r2SCAN meta-GGA run on Hf on ZnSe(110) finished: energy per unit interface area = -0.24 J m-2
HSE06 + SOC run on AlAsP (P fraction 0.6875)/Al0.3125Ga0.6875As0.625P0.375 heterojunction (substrate: GaAs(001)) finished: electron barrier from AlAs0.3125P0.6875 into Al0.3125Ga0.6875As0.625P0.375 = 0.481 eV, hole barrier from AlAs0.3125P0.6875 into Al0.3125Ga0.6875As0.625P0.375 = -0.495 eV, theoretical bandgap of AlAs0.3125P0.6875 = 1.880 eV, theoretical bandgap of Al0.3125Ga0.6875As0.625P0.375 = 1.866 eV
a dielectric-dependent hybrid + SOC run on Sr0.5Pb0.5Hf0.25Ti0.75O3/LaScO3 heterojunction (substrate: Sr0.5Pb0.5Hf0.25Ti0.75O3(001)) finished: hole barrier from Sr0.5Pb0.5Hf0.25Ti0.75O3 into LaScO3 = 0.859 eV, theoretical bandgap of Sr0.5Pb0.5Hf0.25Ti0.75O3 = 2.659 eV, theoretical bandgap of LaScO3 = 6.208 eV
r2SCAN meta-GGA run on Sn substituting for Ge or Si at the interface of Ge grown on Si0.25Ge0.75(001), 1.59×10¹⁴ cm⁻² (remark: the alloy is an ordered stand-in) finished: relative energy when substituting for Ge in the first Ge atomic layer (main interface site = 0) = 0.01 eV, relative energy (Ge site in the 2nd Ge atomic layer vs. main interface site) = 0.00 eV, energy change on moving the impurity from the main interface site to a substitutional site in the germanium interior = 0.01 eV
r²SCAN+rVV10 with HSE06 band edges run on Ti(10-10) on top of cubic GeTe(100) (remark: this method failed a lab check: a barrier's change between two metals on one substrate) finished: n-type SBH = 0.42 eV, p-type SBH = -0.14 eV
r2SCAN meta-GGA run on crystalline Nb/amorphous HfSiO4 interface, with 7 interfacial O atoms per nm² (remark: a learned potential made the glass; this method failed its lab check) finished: EWF = 4.178 eV
r²SCAN+rVV10 with HSE06 band edges run on PdS2/GaSe bilayer (remark: this method failed a lab check: barrier for holes) finished: hole barrier from GaSe into PdS2 = -0.134 eV
a dielectric-dependent hybrid + SOC run on β-Ga2O3/β-(Al0.75In0.25)2O3 heterojunction (substrate: β-Ga2O3(010)) finished: electron barrier from β-Ga2O3 into β-(Al0.75In0.25)2O3 = 0.812 eV, theoretical bandgap of β-Ga2O3 = 5.041 eV, theoretical bandgap of β-(Al0.75In0.25)2O3 = 6.079 eV